Crystal	Space group	System	Functional	Remark	Result
amorphous SiO2 surface at a coverage of 4.1 OH per nm²	-	O atom (in a molecule with no bond to the surface; bonded to H and C; donating an H bond to O) of intact adsorbed acetylacetone (enol), adsorbed at an areal density of 0.69/nm²	r2SCAN ΔSCF on r2SCAN+rVV10 geometries	its lab check passed, but had no case like this; one small patch, and a learned potential made the glass; the surface is metastable, as it has a lower form	core-level O 1s binding energy (from the vacuum level of the adsorbate-free surface, calibrated to one measured line) 538.79 eV; core-level O 1s binding-energy shift (relative to the substrate's own line) 0.59 eV; initial-state part of the O 1s shift (relative to the substrate's own line) 0.72 eV; final-state (screening) part of the O 1s shift (relative to the substrate's own line) -0.13 eV
baddeleyite-type HfO2	-	diffusion of interstitial Ag, path: the lowest for long-range travel, charge +1	r2SCAN meta-GGA	a rival form or path lies close; not checked against measurements	lowest principal value of the saddle's elastic dipole less the ground state's orientation average (positive if it expands the crystal) 1.2 eV; middle principal value of the saddle's elastic dipole less the ground state's orientation average (positive if it expands the crystal) 10.7 eV; highest principal value of the saddle's elastic dipole less the ground state's orientation average (positive if it expands the crystal) 16.0 eV
MoSi2	-	crystal surface cut parallel to the (2 2 -1) plane, C11b structure, unreconstructed, vicinal to (110), lowest-energy edge termination in PBEsol at midway chemical potentials, whose least coordinated atom is Si with 5 neighbours, with 1 more Si atom per period than the crystal and its terraces would have	RPBE on rescaled PBEsol geometries	not checked against measurements	surface energy (chemical potentials midway between the pure elements' limits) 2.04 J/m2
aqueous cleavage of the In-O bond of In(OH)2(H2O)-OGa(OH)2(H2O) (a cluster model of an oxide of In, Ga, Zn or Sn, such as IGZO or ITO) by HF with H3O⁺	-	pathway via initial coordination of the entering group to the metal, an alternative to the lowest one located, 3 additional explicit waters, preassembled etchant at 1 mol/L	PBE0-D3(BJ)/SMD//B3LYP-D4	this method missed its lab check; the metal has fewer neighbors than in many solids, so may react far more easily than its film; the metal may hold too few waters; ωB97M-V's barriers on metals are below measured ones; forms with a further bridge, which can be much lower, were left out	Gibbs energy barrier at 25 °C (largest rise from the reactants or any minimum reached first) 47.1 kJ/mol
amorphous phase of In-Ga-Zn-O with 3:1:1 cation stoichiometry	-	In atom (neighbours O at 2.06, 2.11, 2.14, 2.16 and 2.20 Å; nearest metal In at 3.20 Å; 4.74 Å from the defect) at an O vacancy (charge +1; the missing O was bonded to 3 In and 1 Ga; nearest metals In at 1.9 Å, Ga at 2.0 Å, In at 2.7 Å, In at 2.7 Å and In at 3.6 Å)	LAK on r2SCAN geometries	not checked against measurements; a learned potential made the glass; the isotropic part lacks core polarization; this form is never the stable one in HSE06	isotropic ¹¹⁵In hyperfine coupling 74.2 MHz; principal ¹¹⁵In hyperfine value (smallest in size) 71.5 MHz; principal ¹¹⁵In hyperfine value (middle in size) 72.1 MHz; principal ¹¹⁵In hyperfine value (largest in size) 79.0 MHz
180° ferroelectric domain wall parallel to (010) in the polar orthorhombic (Pca2_1) phase of ZrO2	-	Pbca-type wall configuration (polar layers in register, tetragonal pattern reversed) at a biaxial strain of +2% across the polar axis	r2SCAN+rVV10	not checked against measurements	wall energy 25.7 mJ/m²; barrier for the whole wall to move one step (with oxygen staying in its cation tetrahedron) 566.0 mJ/m²; field that removes the barrier for the whole wall to move at 0 K (with oxygen staying in its cation tetrahedron) 37 MV/cm; change in polarization across the wall (with oxygen staying in its cation tetrahedron) 91.0 μC/cm²; expansion across the wall -4 pm
InGaZnO4	No. 10	Zn_In defect, cation-ordered structure, In site coordinated by 6 O, average distance 2.19 Å, total magnetic moment 1 μB for q = 0 and 0 μB for q = -1, metastable configuration for q = -1	HSE06 hybrid DFT	such energies were too low in their lab check	vertical emission energy if radiative (electron capture at charge 0) 1.82 eV; vertical photoionization energy (hole release from charge 0) 1.20 eV
reaction Ir(C2H4)2(Cp)* + H* → Ir(C2H4)2* + CpH* on Ir(111)	-	-	r2SCAN+rVV10//rev-vdW-DF2	the same calculation in rev-vdW-DF2 missed its lab check; the path may rise further; only an estimate, as no saddle converged	activation barrier from the separately adsorbed reactants 1.24 eV
amorphous phase of In-Ga-Zn-O with 1:3:6 cation stoichiometry	-	Zn atom (bonded to 4 O; to 3 O without the defect; 3.88 Å from the defect) at an O vacancy holding one H (charge -1; as H on metal; the missing O was bonded to 1 Ga and 2 Zn; nearest metals Ga at 1.5 Å, Zn at 1.7 Å, Zn at 1.8 Å, Zn at 2.7 Å and Ga at 3.3 Å)	HSE06 on r2SCAN geometries	such values missed their lab check; a learned potential made the glass; metals trap two of the electrons, and in HSE06 such forms are almost never as stable as charge +1	quadrupole coupling C_Q of ⁶⁷Zn 27.9 MHz
polar orthorhombic HfO2 (space group 29) with cation-site Nd at 6.25% and compensating O vacancies on 1.56% of the O sublattice	-	zero external stress, single Hf30Nd2O63 SQS cell, concerted ferroelectric switching via tetragonal geometry	r2SCAN+rVV10	this method missed its lab check; the tetragonal structure is distorted; real films switch at far lower fields	intrinsic coercive field from the path's steepest slope (forward) 18.9 MV/cm; intrinsic coercive field from the path's steepest slope (backward) 13.9 MV/cm
KCu4Se3	P4/mmm	r2SCAN structure	r2SCAN with spin–orbit coupling	-	product ρλ of resistivity and mean free path (constant mean free path, along a) 23.9 ×10⁻¹⁶ Ω m²; product ρλ of resistivity and mean free path (constant mean free path, along c) 118 ×10⁻¹⁶ Ω m²; product ρλ of resistivity and mean free path (constant mean free path, from the conductivity's mean over directions) 32.5 ×10⁻¹⁶ Ω m²
a shorted capacitor of wurtzite AlN (0001) between Co(0001) electrodes	-	8 cation planes thick, hcp Co strained to fit the film, abrupt single-domain model	r2SCAN+rVV10	not checked against measurements	lower principal strain of the electrode to fit the film (positive if tensile) -4.0 %; higher principal strain of the electrode to fit the film (positive if tensile) -4.0 %
Ge on Ga's site near the interface of amorphous HfO2 on amorphous InGa3Zn2O8	-	3.3 Å into the amorphous InGa3Zn2O8 from interface 1	r2SCAN meta-GGA	one site in one model; shallow levels aren't counted; includes a wider rearrangement of the stack	stable charge across the gap of amorphous InGa3Zn2O8 1 e
zinc-blende GeSi	-	Nb_Ge defect	r2SCAN with HSE06 band edges	a charge may not be stable; unreliable, as a larger cell changes the relaxation energy greatly	mean phonon energy (electron capture at charge 0) 29 meV
non-crystalline AlOF	-	reaction Al(hfac)2* + F* + Hhfac(g) → Al(hfac)3* + HF(g) at a top Al atom (originally bonded to 4 F and 2 O), restructured surface, 1.39 nm² supercell	ωB97M-V//r2SCAN+rVV10	not checked against measurements; a state may be metastable; crowded by its periodic images; one site of one small amorphous model	reaction energy of the ligand's uptake 1.04 eV
pristine Rh(111)	-	intact adsorbed EtSH, adsorbed at an areal density of 1.01/nm²	r2SCAN on r2SCAN+rVV10 geometries	at best metastable, as a reacted form is lower	work function with the adsorbate 4.00 eV
gaseous Sn(O)Me2	-	name: dimethyloxotin	ωB97M-V//ωB97X-D3(BJ)	the ion is at best metastable	change in the cation's energy on relaxing from the neutral's geometry -0.38 eV
oxygen-vacancy–chlorine complex near the amorphous SiO2/amorphous InGaZnO4 interface (model no. 2)	-	1.7 Å deep in a-SiO2, measured from interface 1	TASK	one site in one model; one charge is only metastable; a nearby site is lower; a lower state of another sort isn't counted; the same calculation in HSE06 missed its lab check	transition level above valence band of amorphous InGaZnO4 (+1/0) 3.09 eV
Si(111) with every atop Si site capped by one H atom	-	ordered monolayer of the alkyne C6H10 (Si-H* + R-C≡CH → Si-CH=CHR*, R = butyl), packing density 3.13 molecules/nm², 2 per supercell	BEEF-vdW on rev-vdW-DF2 geometries	this kind of calculation missed its lab check; such changes were mostly too negative	change in work function on coating (the step in the vacuum level, with no band bending) -0.82 eV
the gas-phase protolysis CoCp(CO)2 + HCOOH → Co(HCOO)(CO)2 + CpH	-	-	ωB97X-D3(BJ)	-	activation entropy at 298 K and 1 bar (from separated reactants, singlet path) -169.9 J/(mol K); zero-point contribution to the activation enthalpy (from separated reactants, singlet path) -12.5 kJ/mol
IrSi(011) surface reaction cyclo[CCH2CHCHCHCH2CH2CH]* → cyclo[CCHCH2CH2CHCHCHCH]* + H* (silicon termination, unit cell with b < a < c)	-	-	rev-vdW-DF2	not checked against measurements	reaction energy (each species adsorbed separately) -0.03 eV
bare α-Al2O3 (0001) substrate	-	C atom (bonded to 3 H and C; 2.9 Å above the adsorbate-free surface's top heavy atom) of intact adsorbed AlEt3, adsorbed at an areal density of 0.73/nm²	PBEsol ΔSCF on r2SCAN+rVV10 geometries	not checked against measurements; at best metastable, as a reacted form is lower	core-level C 1s binding-energy shift (relative to C bonded to 3 H and C in gaseous AlEt3) -0.65 eV
Ti2CN	No. 141	H bound to the N vacancy, H neighboring 6 Ti, incl. N vacancy formation, μ_H from H2(g), μ_N from pure N	r2SCAN+rVV10 on rescaled r2SCAN geometries	not checked against measurements	solution energy (without zero-point energy) 2.59 eV; solution energy (with zero-point energy from r2SCAN) 2.61 eV
vacancy-compensated Gd-doped HfO2 in the antipolar Pbca structure, 6.25% Gd on cation sites, 1.56% V_O on O sites	-	cell and ions relaxed to zero stress, single Hf30Gd2O63 SQS cell	DFT-LDA	not checked against measurements; 4f levels left out	calculated band gap (counting any defect levels) 3.91 eV